First-principles data

The (001) surface plane of high-temperature clinoenstatite (magnesium metasilicate) (space group C2/c) (film thickness 7.4 Å) was studied in DFT-PBE, where its calculated lowest direct band-gap energy E$_{dir}$ equals 2.673 eV. Experiment gives bulk MgSiO3 (enstatite, Pbca) a band gap of 8.8 eV (300 K, normal-incidence specular reflectance).

an alpha-nickel(II) sulfide(11$\bar{2}$0) slab (space group P6$_{3}$/mmc) (film thickness 8.5 Å) was studied in DFT-PBEsol, where its density of electronic states g(E) within roughly 0.4 eV on either side of the Fermi level equals 0.761 states/eV per atom.

Within PET-OMAD-S (machine-learned potential), a Sn$_{2}$SbCl(11$\bar{2}$0) slab (space group R$\bar{3}$m) (film thickness 4.5 Å) is found to have a surface formation energy of 0.30 J/m².

Within DFT (LDA), the (110) surface of HfSnS4 (space group Imma) (10.4 Å film) (remark: doubtful: it includes the strain energy of another functional's geometry) is found to have a surface formation energy of 0.55 J/m².